Calculated properties

When ScTeI in Pmmn is calculated with r²SCAN+D4, the electron band mass is 1.07 m0. When SnPb₃Se₃Br₂ in P3m1 is calculated with r²SCAN+rVV10, the electron band mass is 0.28 m0. When TiPbO₃ in Amm2 is calculated with r²SCAN, the electron band mass is 1.06 m0. We ran r²SCAN+rVV10 on Al₂CuKSeS₃ in Ama2 and found that its electron band mass is 0.32 m0. We ran r²SCAN+rVV10 on TaTlS₃ in Pnma and found that its electron band mass is 0.83 m0. When MgGa2N2 in P63/mmc is calculated with r²SCAN, the electron band mass is 0.47 m0. When Tl₅O₂Cl in Pm is calculated with r²SCAN, the electron band mass is 0.31 m0. When Bi₆O₄S₅ in I4/mmm is calculated with r²SCAN+rVV10, the electron band mass is 0.25 m0.